formula	space group	case	functional	remark	result
TiAl$_3$	#139	D022 structure, in shear on (001) along [010], other stresses relaxed	r²SCAN	-	relative volume change at 1.4% shear strain 0.0 %; relative volume change at 3.5% shear strain 0.1 %; relative volume change at 7% shear strain 0.5 %; relative volume change at 10.5% shear strain 1.1 %; relative volume change at 14% shear strain 1.8 %; relative volume change at 17.5% shear strain 2.8 %
alpha-quartz SiO$_2$	#154	$\mathrm{Tc_{Si}}$, charge -1, spin 2, about C2 symmetry, nucleus: Tc with 4 O at 1.93 to 1.97 Å, part of the defect and with the most spin	DD-PBE0 on HSE06 geometries	-	N↑ − N↓ in the atom's Voronoi cell 3.341 electrons
β-Si3N4(0001) with 6.0 NH2 and 6.0 NH per nm²	-	etch step (*N)2Si(OH)2 + HF(g) → (*N)SiF(OH)2 + *NH (HF breaking the Si-N back bond; once the site has reacted with 1 H2O; the site also has a dative bond to *NH2), 1.50 nm² cell	r2SCAN+rVV10	this method missed its lab check on barriers; a higher saddle may lie on the way; a lower path may exist; includes the relief of any strain from the step before; other bonds change too	reverse barrier height 2.36 eV
amorphous In-Ga-Zn oxide (In:Ga:Zn = 4:1:1)	-	O atom (neighbours Ga at 1.88 Å (which has 4 O), Ga at 1.98 Å (4 O), Zn at 2.10 Å (4 O), In at 2.18 Å (5 O); 2.41 Å from the defect) at an O vacancy holding one H (charge +1; as H on metal; the missing O was bonded to 2 In, 1 Ga and 1 Zn; nearest metals Ga at 1.6 Å, Zn at 2.1 Å, In at 2.4 Å, In at 2.5 Å and Ga at 3.2 Å)	LAK ΔSCF on r2SCAN geometries	not checked against measurements; a learned potential made the glass; without the cell's charged background, about 0.2 eV higher per unit of positive charge	O 1s core-level binding energy shift relative to the O average in the defect-free film 1.22 eV
monoclinic HfO$_2$	-	$\mathrm{Lu_{Hf}}$-$\mathrm{Lu_{Hf}}$ pair, charge -1, spin 1/2, about C1 symmetry, nucleus: O with 1 Hf at 2.10 Å and 2 Lu at 2.23 to 2.30 Å, with the most spin	DD-PBE0 on HSE06 geometries	this charge is never the stable one	isotropic part of the ¹⁷O hyperfine tensor -40.1 MHz; uniaxial hyperfine constant b of the oxygen-17 nucleus (A∥ = a + 2b) -120 MHz; oxygen-17 quadrupole coupling constant (QCC) -14.8 MHz; N↑ − N↓ in the atom's Voronoi cell 0.813 electrons
Si	-	$\mathrm{Ge_{Si}}$-$\mathrm{S_{Si}}$ pair, charge +1, spin 1/2, about C3v symmetry, nucleus: Si with 4 Si at 2.35 to 2.36 Å, 3.65 Å from the atom with the most spin, mean of 3 alike	HSE	-	N↑ − N↓ in the atom's Voronoi cell 0.024 electrons; N$_s$↑ − N$_s$↓ in the atom's PAW sphere 0.003 electrons; l = 1 component of the spin population in the atom's PAW sphere 0.003 electrons; N$_d$↑ − N$_d$↓ in the atom's PAW sphere 0.002 electrons
the gas-phase protolysis TaH2Cl3 + H2 → TaH3Cl2 + HCl	-	-	ωB97X-D3(BJ)	-	activation entropy ΔS‡ at 298 K and 1 bar for the singlet pathway from isolated reactants -104.3 J/(mol K); ZPE correction to the singlet barrier height measured from the isolated reactants 8.1 kJ mol⁻¹
short-circuited TiN(111)/Hf$_{0.5}$Zr$_{0.5}$O$_2$(001)/TiN(111) capacitor with a polar Pca2_1 film and Ti-terminated electrodes	-	8 cation planes thick, ordered alloy, rock-salt TiN strained to fit the film, abrupt single-domain model, polarization counted from cubic fluorite, with Pt in place of the metal of the electrode's first plane at its top interface, polarized toward the top interface	TASK on r2SCAN+rVV10 geometries	the same calculation in HSE06 missed its lab check; an electrode reconstructed	E$_C$ − E$_F$ at the interface that the polarisation points away from 1.41 eV; electron Schottky barrier height with polarization pointing toward the interface 3.30 eV; hole injection barrier at the electrode from which the polarization points away 3.97 eV; Schottky barrier for holes Φ$_{Bp}$ (P toward the contact) 2.08 eV
the reaction W(CH3)6* → W(CH3)5* + CH3* on Si-terminated tetragonal WSi2(112) precovered with 6.4 Cl per nm²	-	1.24 nm² cell	harmonic transition-state theory on optB88-vdW//rev-vdW-DF2	the same calculation in rev-vdW-DF2 missed its lab check on clean surfaces' barriers; the layer has a lower arrangement that the search missed; the surface itself rearranges; the layer rearranges into a higher form than its reference, and a lower one may exist; may include a further rebuilding of the surface; any barrier to entering the layer is left out; no saddle, as the path falls straight to the products; may be too fast, as any rise to the separated fragments isn't counted; further bonds break past the saddle	log10 of the probability of reaction per impinging gas molecule at 300 °C, provided the layer does not block it -0.3
amorphous In-Zn oxide (In:Zn = 1:1)	-	O atom (bonded to 3 In and 1 Zn; 3.85 Å from the defect) at an O vacancy (charge +2; the missing O was bonded to 2 In and 2 Zn; nearest metals Zn at 2.1 Å, In at 2.3 Å, Zn at 2.5 Å, In at 3.0 Å and In at 3.6 Å)	LAK on r2SCAN geometries	such values missed their lab check; a learned potential made the glass; includes a lasting rearrangement of the glass	¹⁷O NMR quadrupolar coupling parameter C_Q 1.04 MHz
the reaction Ni(CH2CHCH2)(Cp)* → Ni(CH2CHCH2)* + (Cp)* on Ni/Si-terminated NiSi(111) precovered with 5.2 Cl per nm²	-	1.16 nm² cell	harmonic transition-state theory on RPBE//rev-vdW-DF2	the saddle has no imaginary mode on a rigid slab; the layer rearranges into a higher form than its reference, and a lower one may exist; the search may have missed a lower arrangement of the layer; DFT didn't follow the whole path; may be too fast, as any rise to the separated fragments isn't counted	log10 of the probability of reaction per impinging gas molecule at 300 °C, provided the layer does not block it -25.1
amorphous mixed oxide of indium, gallium and zinc in the atomic proportions 2:3:1	-	Ga atom (neighbours O at 1.83, 1.90, 1.90, 1.98 and 2.02 Å; nearest metal Ga at 2.77 Å; 2.55 Å from the defect) at interstitial H (charge +1; as a hydroxyl; nearest metals Ga at 2.5 Å, Ga at 2.6 Å, Ga at 2.6 Å, Zn at 2.7 Å and In at 2.8 Å)	HSE06 ΔSCF on r2SCAN geometries	not checked against measurements; a learned potential made the glass; without the cell's charged background, about 0.2 eV higher per unit of positive charge	Ga 2p core-level binding energy shift relative to the Ga average in the defect-free film -0.22 eV